First-principles data

corundum (Al2O3), C_Al-v_Al associate, charge +3, spin 5/2, about C1 symmetry, nucleus: Al with 6 O at 1.83 to 2.00 Å, 1.98 Å from the atom with the most spin
functional: DD-PBE0 on HSE06 geometries
remark: the isotropic part lacks core polarization
²⁷Al isotropic hyperfine coupling constant: -8.07 MHz
axial hyperfine coupling constant b of ²⁷Al with A∥ = a + 2b: 0.09 MHz

AlN, Si_N defect, charge +1, spin 1, about Cs symmetry, nucleus: Al with 3 N at 1.84 to 1.87 Å and 1 Si at 2.31 Å, 2.31 Å from the atom with the most spin, mean of 2 alike
functional: DD-PBE0 on HSE06 geometries
remark: the isotropic part lacks core polarization
²⁷Al isotropic hyperfine coupling constant: 33.9 MHz
axial hyperfine coupling constant b of ²⁷Al with A∥ = a + 2b: 8.70 MHz